Computed values

Within r2SCAN, a monoclinic BaNb<sub>2</sub>O<sub>8</sub>Sn(100) slab [C2/m] (13.5 Å thick layer) is found to have an electron affinity (EA) of 4.22 eV.
Within HSE06, a tetragonal Cs<sub>4</sub>O<sub>4</sub>Rh(100) slab [I4/m] (8.6 Å thick layer) (remark: not the ground state) is found to have an electron affinity (EA) of 1.02 eV.
Within HSEsol, a tetragonal Mg<sub>3</sub>Se<sub>4</sub>Sn(100) slab [I-42m] (15.4 Å thick layer) is found to have a calculated electronic band gap of 0.29 eV.
Within HISS, a tetragonal AgCa<sub>5</sub>Pd<sub>4</sub>(101) slab [P4/mmm] (6.9 Å thick layer) is found to have a workfunction of 3.12 eV.
monoclinic BaMgO<sub>7</sub>Si<sub>2</sub>Sr [P2<sub>1</sub>] was studied in DD-RSH-CAM, where its calculated electronic band gap equals 8.54 eV.
The (001) surface of RhSb2 [P21/c] (9.0 Å film) was studied in HSE06 (remark: doubtful: it includes the strain energy of another functional's geometry), where its surface energy per unit area equals 1.01 J m⁻².
Within PBEsol, a tetragonal FeNi<sub>5</sub>(101) slab [P4/mmm] (11.9 Å thick layer) is found to have a surface energy per unit area of 2.70 J m⁻².
monoclinic Fe<sub>4</sub>HfTa<sub>4</sub>Ti<sub>7</sub> [C2/m] was studied in PBEsol+DMFT, where its maximum long-time d-shell magnetic moment in the paramagnetic phase equals 0.479 Bohr magnetons, its largest instantaneous d-electron local moment equals 1.755 Bohr magnetons and its quasiparticle mass enhancement equals 1.331.
Within r2SCAN, a neutral Cu vacancy (VCu) in tetragonal AlCu<sub>2</sub>GaPd<sub>2</sub>Zr<sub>2</sub> [P-4m2] (32 atoms per supercell) is found to have an average outward breathing displacement of the defect's nearest neighbours of -0.043 Å and a largest host-atom relaxation distance of 0.121 Å.
Within r2SCAN, tetragonal AlV<sub>2</sub> [I4/mmm] is found to have a DOS near E<sub>F</sub> (about ±0.4 eV) of 0.908 states/eV per atom.
A neutral Zn-on-Mg antisite in MgZn3O4 [Cmmm] (32-atom cell, from the pure elements) was studied in optB86b-vdW (remark: doubtful: it includes the strain energy of another functional's geometry), where its E<sub>form</sub> equals 3.03 eV.
a tetragonal CaCuRuSi<sub>2</sub>(100) slab [I-4m2] (9.9 Å thick layer) was studied in r2SCAN, where its workfunction equals 4.02 eV.
A sheet of InGa3TeSe3 [Cm] (1 layer) was studied in r2SCAN+D4, where its calculated electronic band gap equals 1.51 eV.
Neutral interstitial Al (Al<sub>i</sub>) in monoclinic AlGa<sub>5</sub>InSb<sub>7</sub> [Cm] (28 atoms per supercell) was studied in vdW-DF-cx, where its calculated HOMO-LUMO gap equals 0.000 eV.
Within HISS, the (010) surface of GdTaO4 [P2/c] (16.4 Å film) (remark: doubtful: the k-points may have missed a band edge, or a crossing of bands) is found to have an electron affinity (EA) of 2.72 eV.
Within GW (G0W0@HSE06), monoclinic ordered Hg<sub>0.4</sub>Zn<sub>0.6</sub>Se [Cm] is found to have a calculated widest gap in the density of states around E<sub>F</sub> of 1.120 eV and a calculated HOMO-LUMO gap of 1.120 eV.
Within BEEF-vdW, a rhombohedral Al<sub>2</sub>Cu<sub>3</sub>Pt<sub>2</sub>(11-20) slab [R3m] (6.9 Å thick layer) (remark: doubtful: it includes the strain energy of another functional's geometry) is found to have a surface energy per unit area of 1.41 J m⁻².
Within SevenNet-l3i5 (machine-learned potential), a neutral S vacancy (site 1 of 2) in a sheet of ZrS2Br2 (30-atom cell, from the pure elements) is found to have an E<sub>form</sub> of 0.35 eV.
A Sn substitutional on In (SnIn) in orthorhombic Ag<sub>2</sub>InMg<sub>8</sub> [Imm2] (sublattice concentration 1/4) was studied in HSE06, where its DOS near E<sub>F</sub> (about ±0.4 eV) equals 0.287 states/eV per atom.
Within PBEsol, a Rh substitutional on Ni (RhNi) in spinel GeNi<sub>2</sub>O<sub>4</sub> (sublattice concentration 1/8) is found to have a substitution energy of 1.29 eV.
Within PBEsol, a Si substitutional on Bi (SiBi) in monoclinic BiIMnSe<sub>2</sub> [C2/m] (25% Si doping) (remark: not the ground state) is found to have a net magnetic moment of the simulation cell (spin only) of 19 Bohr magnetons and a maximum local spin moment of 4.265 Bohr magnetons.
Within PBEsol+DMFT, a Ta substitutional on vanadium (Ta<sub>V</sub>) (site 1 of 2) in rhombohedral HfMoO<sub>6</sub>V<sub>2</sub> [R3] (sublattice concentration 1/8) is found to have a maximum long-time d-shell magnetic moment in the paramagnetic phase of 2.819 Bohr magnetons and a largest instantaneous d-electron local moment of 2.934 Bohr magnetons.
tetragonal CoHf<sub>4</sub>Zn [P4/mmm] was studied in r2SCAN, where its elastic stiffness c13 equals 96.84 GPa, its elastic stiffness c33 equals 164.5 GPa, its elastic stiffness c44 equals 86.70 GPa, its maximum local spin moment equals 1.391 Bohr magnetons, its isotropic Poisson ratio (VRH) equals 0.274 and its polycrystalline P-wave velocity equals 4.128 km s⁻¹.
Within PBEsol, the (100) surface of Nb2Ti3C5 [C2/m] (17.8 Å film) is found to have a workfunction of 3.91 eV.